DFT results

compound  symmetry  functional  result
Li3Cd2IrO6  C2/m  DFT-r2SCAN  EFG tensor eigenvalue V_zz for Cd 5.46 ×10²¹ V/m²; EFG asymmetry (Cd) 0.21
hexagonal Ga1 La1 Zn2  P6₃/mmc  DFT-r2SCAN  EFG tensor eigenvalue V_zz for La 4.24 ×10²¹ V/m²; EFG asymmetry (La) 0.00; absolute value of eQV_zz/h at the lanthanum nucleus 21.1 MHz; La NQR frequency ν_NQR (highest line) 4.52 MHz; EFG tensor eigenvalue V_zz for Zn 1.55 ×10²¹ V/m²; EFG asymmetry (Zn) 0.00
tetragonal Ge3 La2 O2 Y4  I4/mmm  DFT-r2SCAN  EFG tensor eigenvalue V_zz for La -4.08 ×10²¹ V/m²; EFG asymmetry (La) 0.00; absolute value of eQV_zz/h at the lanthanum nucleus 20.3 MHz; La NQR frequency ν_NQR (highest line) 4.36 MHz; EFG tensor eigenvalue V_zz for Y -6.53 ×10²¹ V/m²; EFG asymmetry (Y) 0.04
orthorhombic Be1 H1 V1  Cmcm  DFT-r2SCAN  EFG tensor eigenvalue V_zz for V 2.70 ×10²¹ V/m²; EFG asymmetry (V) 0.05; absolute value of eQV_zz/h at the vanadium nucleus 3.40 MHz; V NQR frequency ν_NQR (highest line) 0.728 MHz; EFG tensor eigenvalue V_zz for Be -0.10 ×10²¹ V/m²; EFG asymmetry (Be) 0.82
trigonal Al2 Ge2 Sc1  P3̄m1  DFT-r2SCAN  EFG tensor eigenvalue V_zz for Sc -0.53 ×10²¹ V/m²; EFG asymmetry (Sc) 0.00; absolute value of eQV_zz/h at the scandium nucleus 2.82 MHz; Sc NQR frequency ν_NQR (highest line) 0.605 MHz; EFG tensor eigenvalue V_zz for Al -0.11 ×10²¹ V/m²; EFG asymmetry (Al) 0.00
monoclinic Au4 Ba3 Mg2  C2/m  DFT-r2SCAN  EFG tensor eigenvalue V_zz for Mg -0.42 ×10²¹ V/m²; EFG asymmetry (Mg) 0.65; absolute value of eQV_zz/h at the magnesium nucleus 2.01 MHz; Mg NQR frequency ν_NQR (highest line) 0.564 MHz
monoclinic Co2 La8 N1  C2/m  DFT-r2SCAN  EFG tensor eigenvalue V_zz for Co -5.15 ×10²¹ V/m²; EFG asymmetry (Co) 0.55; absolute value of eQV_zz/h at the cobalt nucleus 52.3 MHz; Co NQR frequency ν_NQR (highest line) 10.9 MHz; EFG tensor eigenvalue V_zz for N 0.75 ×10²¹ V/m²; EFG asymmetry (N) 0.12
Hf2N2S  Immm  DFT-r2SCAN  EFG tensor eigenvalue V_zz for Hf 24.3 ×10²¹ V/m²; EFG asymmetry (Hf) 0.47; absolute value of eQV_zz/h at the hafnium nucleus 1977 MHz; Hf NQR frequency ν_NQR (highest line) 414 MHz; EFG tensor eigenvalue V_zz for N 0.69 ×10²¹ V/m²; EFG asymmetry (N) 0.74